Calculated properties

- La$_{4}$NiGe$_{3}$ (space group Pmm2, No. 25): HSE computed VBM–CBM gap 0.00 eV
- Cs$_{2}$MoI$_{2}$Cl$_{4}$ (space group I4/mmm, No. 139): r²SCAN+U+rVV10 V$_{zz}$ at the Cl nucleus 11.0 ×10²¹ V/m², EFG asymmetry (Cl) 0.62, unsigned quadrupole coupling constant (QCC) of Cl 21.8 MHz, frequency of the uppermost Cl NQR line 11.6 MHz
- CaRu$_{2}$GeSi (space group I4mm, No. 107): r²SCAN elastic modulus c$_{11}$ 225 GPa, elastic modulus c$_{12}$ 85.1 GPa, elastic modulus c$_{13}$ 77.5 GPa, elastic modulus c$_{33}$ 157 GPa, elastic modulus c$_{44}$ 58.6 GPa, elastic modulus c$_{66}$ 93.9 GPa
- WMoSe$_{2}$S$_{2}$ (space group P3m1, No. 156): r²SCAN shifted to the HSE06 gap + SOC computed absorption onset relative to the band gap 1.03 eV, direct absorption edge (α = 10 μm⁻¹) 2.12 eV, direct absorption coefficient at 589 nm 9.5 per μm, ideal PCE at 0.5 μm absorber thickness (direct transitions only) 8.6 %
- Na$_{2}$PaPuS$_{4}$ (space group P2/m, No. 10): r²SCAN shortest Pa–S distance 2.76 angstrom, shortest Pu–S distance 2.83 angstrom, shortest Na–S distance 2.89 angstrom
- NH4Sn(SO4)F (space group P21/c): r²SCAN+rVV10 shifted to the HSE06 gap refractive index extrapolated to infinite wavelength 1.68, ε$_{∞}$ 2.83, refractive index at 589 nm 1.71, Δn(λ → ∞) 0.050, birefringence (λ = 589 nm) 0.059, Abbe number V$_{d}$ 37
- CdIn$_{2}$NpCl$_{8}$ (space group P2/m, No. 10): r²SCAN+rVV10 shifted to the HSE06 gap refractive index along the b axis at 589 nm 2.05, RI at 589 nm (close to the ab-plane normal) 2.09, real part of the refractive index at 589 nm with the electric field 3° off the a axis 2.39
- Hf$_{2}$Fe$_{3}$Ir (space group R$\bar{3}$m, No. 166): r²SCAN g(E$_{F}$) 0.54 per eV per atom
- Fe$_{8}$Ir (space group I4/mmm, No. 139): r²SCAN density 9.67 g cm⁻³
- Ba$_{3}$Al$_{2}$(PO$_{4}$)$_{4}$ (space group P$\bar{1}$, No. 2): r²SCAN + SOC VB spin splitting 0.00 meV, spin-splitting parameter α of the valence band 0.00 eV Å, conduction-band spin splitting Δ$_{c}$ 0.00 meV, spin-splitting parameter α of the conduction band 0.00 eV Å
- Mg$_{2}$SCl$_{2}$ (space group P$\bar{3}$m1, No. 164): r²SCAN+rVV10 V$_{zz}$ at the Mg nucleus 0.117 ×10²¹ V/m², EFG asymmetry (Mg) 0.00, unsigned quadrupole coupling constant (QCC) of Mg 0.562 MHz, frequency of the uppermost Mg NQR line 0.169 MHz, V$_{zz}$ at the S nucleus 0.145 ×10²¹ V/m², EFG asymmetry (S) 0.00
- Li$_{2}$Sr$_{8}$B$_{20}$O$_{36}$(B$_{2}$O$_{5}$)(OH)$_{2}$ (space group P$\bar{1}$, No. 2): r²SCAN bulk modulus B 80 GPa
- Mg$_{2}$CoAuN (space group P4/mmm, No. 123): r²SCAN spectral width of the hyperbolic regime 0.25 eV, average interband contribution to Im(ε) in the 800–2500 nm range 25
- WNiPt (space group Imm2, No. 44): r²SCAN elastic modulus c$_{11}$ 515 GPa, elastic modulus c$_{12}$ 232 GPa, elastic modulus c$_{13}$ 143 GPa, elastic modulus c$_{22}$ 389 GPa, elastic modulus c$_{23}$ 257 GPa, elastic modulus c$_{33}$ 504 GPa
- Cs$_{7}$Co$_{4}$Se$_{8}$ (space group C2/c, No. 15): r²SCAN+rVV10 Cs 5p orbital occupancy per atom 6.0, VBM-referenced center of mass of the occupied Cs 5p partial DOS -8.85 eV, Co 3d orbital occupancy per atom 7.5, VBM-referenced center of mass of the occupied Co 3d partial DOS -2.96 eV, Se 4p orbital occupancy per atom 5.0, VBM-referenced center of mass of the occupied Se 4p partial DOS -2.14 eV
- Mg$_{4}$RhIrSn$_{2}$ (space group P$\bar{6}$m2, No. 187): r²SCAN unscreened Drude plasma frequency ħω_p 4.95 eV, smallest principal value of unscreened ħω_p 2.42 eV, lowest plasmon energy 14.05 eV, plasmonic figure of merit −ε′/ε″ at 633 nm 0.12, percentage of solar radiation absorbed by an opaque slab 47 %, fraction of daylight transmitted by a 10-nm-thick film 37 %
- Ba$_{4}$ZnGa (space group P4/mmm, No. 123): r²SCAN+rVV10 heat of formation -0.24 eV atom⁻¹
- BaYPd$_{2}$As$_{2}$ (space group P$\bar{3}$m1, No. 164): r²SCAN Ba 5p orbital occupancy per atom 6.0, occupied Ba 5p band centre relative to E$_{F}$ -13.38 eV, Y 4d orbital occupancy per atom 1.9, Pd 4d orbital occupancy per atom 9.4, occupied Pd 4d band centre relative to E$_{F}$ -2.94 eV, As 4s orbital occupancy per atom 1.6
- Rb$_{4}$LaNp$_{3}$Se$_{8}$ (space group R$\bar{3}$m, No. 166): r²SCAN+rVV10 volume per atom 32.5 Å3/atom
- CaSnN2 (space group Pna21): r²SCAN shifted to the HSE06 gap refractive index along the a axis at 589 nm 2.44, refractive index along the b axis at 589 nm 2.39, n$_{c}$(589 nm) 2.42
- Y$_{3}$PtIn$_{5}$ (space group P$\bar{6}$2m, No. 189): r²SCAN worst-axis ρ$_{0λ}$ 43.6 ×10⁻¹⁶ Ω m²
- K$_{4}$Pa$_{3}$SnO$_{12}$ (space group Im$\bar{3}$m, No. 229): r²SCAN plasma frequency 1.24 eV, rms band velocity at the Fermi level 1.03 ×10⁵ m/s, product of resistivity and mean free path 36.4 ×10⁻¹⁶ Ω m², transport spin polarisation -99 %
- Y$_{4}$RhPt$_{3}$ (space group Pmm2, No. 25): r²SCAN g(E$_{F}$) 0.70 per eV per atom
- C$_{24}$H$_{30}$B$_{2}$N$_{2}$O$_{2}$ (space group P$\bar{1}$, No. 2): r²SCAN + SOC r2SCAN+SOC band gap 1.73 eV
- RbLuO$_{2}$ (space group R$\bar{3}$m, No. 166): r²SCAN + SOC VB spin splitting 0.00 meV, spin-splitting parameter α of the valence band 0.00 eV Å, conduction-band spin splitting Δ$_{c}$ 0.00 meV, spin-splitting parameter α of the conduction band 0.00 eV Å
- Ca(HSeO$_{3}$)$_{2}$·H$_{2}$O (space group P$\bar{1}$, No. 2): r²SCAN elastic modulus c$_{45}$ -1.0 GPa, elastic modulus c$_{46}$ 1.3 GPa, elastic modulus c$_{56}$ -0.4 GPa
- Ti3Fe8Al (space group R3m): r²SCAN total magnetic moment per atom 1.18 Bohr magnetons per atom
- C9H5CrNO4 (space group P21/c): r²SCAN+rVV10 energy above the hull (EAH) 393 meV/atom, cohesive energy 5.40 eV atom⁻¹, density 1.91 g cm⁻³
- Ca3Ag2Zn9 (space group Immm): r²SCAN real part of the dielectric function at 633 nm -17, ε$_{2}$ at 633 nm 15
- strontium dialuminate (space group C2/c, No. 15): r²SCAN shifted to the HSE06 gap refractive index extrapolated to infinite wavelength 1.60, ε$_{∞}$ 2.56, refractive index at 589 nm 1.61, Δn(λ → ∞) 0.020, birefringence (λ = 589 nm) 0.020, Abbe number V$_{d}$ 65; vs expt.: refractive index = 1.614 (at 589 nm, least principal value)
- Sr5Mg4Ga4 (space group I4/m): r²SCAN average Bader volume of Sr 24.5 Å³, average Bader volume of Mg 12.0 Å³, average Bader volume of Ga 50.6 Å³
- Rh$_{3}$GeBi$_{2}$ (space group Cmc2$_{1}$, No. 36): r²SCAN Bi 6s orbital occupancy per atom 1.7, occupied Bi 6s band centre relative to E$_{F}$ -11.33 eV, Bi 6p orbital occupancy per atom 3.0, occupied Bi 6p band centre relative to E$_{F}$ -3.58 eV